Computed values

We ran r2SCAN+SOC on SrMgTiPt2 in I-4m2 (remark: doubtful: it includes the strain energy of another functional's geometry) and found that its formation energy is -0.81 eV per atom.
When B5N2P2As in No. 119 is calculated with DFT-PBEsol, the bulk modulus is 205 GPa.
When the Ag2GeSTe2 (0 1 0) surface in No. 36 (d_slab = 7.3 Å) is calculated with DFT (r2SCAN), the ionization energy is 5.41 eV.
When the neutral O vacancy (V_O) (site 3 of 4) in CsLiCd3O4 in No. 8 (periodic cell with 27 atoms) is calculated with DFT (r2SCAN), the mean outward shift of the defect site's first shell of neighbours is -0.013 Å and the largest shift of a host atom is 0.486 Å.